{"compound": "CpIr(CO)2/purge/N2H4/purge sequence for thermal Ir ALD on Ir(111)", "system": "doses: 10 Pa for 2 s then 100 Pa for 10 s, with 5 s purges", "method": "a mean-field microkinetic model on RPBE//rev-vdW-DF2 (worse than guessing on published processes)", "remark": "this model missed its lab check; the precursor already loosens a ligand as it lands; the model has no sink for the precursor's carbon, so any that stays limits growth; no growth of Ir; that may be false, as this functional puts deposition too far uphill", "net Ir gain per ALD cycle at a substrate temperature of 100 °C [atoms/nm²]": 0.00}
{"compound": "thermal ALD of IrSi on Si-terminated IrSi(011) (axes b < a < c) from IrH(PF3)4, then SiH4, then H2", "system": "doses: 10 Pa for 2 s then 100 Pa for 10 s then 100 Pa for 10 s, with 5 s purges", "method": "a mean-field microkinetic model on optB88-vdW//rev-vdW-DF2 (worse than guessing on published processes)", "remark": "this model missed its lab check; growth from the precursor alone may be false; some by-products' volatility is assumed; saturation is unsure, as dense layers rebuild the surface; no growth of IrSi, with solid SiP favoured; that may be false, as this functional puts deposition too far uphill", "net Ir gain per ALD cycle at a substrate temperature of 100 °C [atoms/nm²]": 0.00, "net Si gain per ALD cycle at a substrate temperature of 100 °C [atoms/nm²]": 0.00, "net Ir gain per ALD cycle at a substrate temperature of 200 °C [atoms/nm²]": 0.00, "net Si gain per ALD cycle at a substrate temperature of 200 °C [atoms/nm²]": 0.00, "net Ir gain per ALD cycle at a substrate temperature of 400 °C [atoms/nm²]": 0.016, "net Si gain per ALD cycle at a substrate temperature of 400 °C [atoms/nm²]": 0.026}